First-principles data

formula; space group; system; theory; remark; result
La₃Ru₈B₆; Fmmm; -; r2SCAN meta-GGA; has imaginary modes; "most imaginary phonon frequency -37 cm-1; highest phonon frequency 663 cm-1"
ZnInGaTe4; I-4; -; r2SCAN+rVV10; -; "rms displacement along one axis at 0 K (Zn) 0.051 Å; rms displacement along one axis at 0 K (In) 0.043 Å; rms displacement along one axis at 0 K (Ga) 0.047 Å; rms displacement along one axis at 0 K (Te) 0.041 Å"
Na2BaSi2O6; P21; at 300 K; r2SCAN meta-GGA; -; "lattice thermal conductivity 1.5 W/(m K); isotopically pure lattice thermal conductivity 1.5 W/(m K); lattice thermal conductivity in 100 nm grains 1.3 W/(m K); lattice thermal diffusivity 0.69 mm²/s; isochoric heat capacity 2.13 MJ/(m³ K); heat capacity weighted anharmonic linewidth percent of frequency 4.1"
ABW-type RbAlSiO₄; -; -; r2SCAN meta-GGA; -; "largest longitudinal e 0.35 C/m²; largest longitudinal d 4.7 pC/N; largest shear d 11.0 pC/N; size of hydrostatic d 1.0 pC/N; largest longitudinal g 75.5 mV m/N; largest thickness coupling k2 1.6 %"